Calculated properties

Ti solute at the Σ13 (431)/[-111] symmetrical tilt grain boundary of bcc Mo, A = 1.01 nm² per solute
functional: GGA-PBEsol
remark: the same calculation in r2SCAN missed its lab check
impurity segregation energy from substitutional solution in bulk molybdenum, energetically most favourable site (negative if bound): -0.01 eV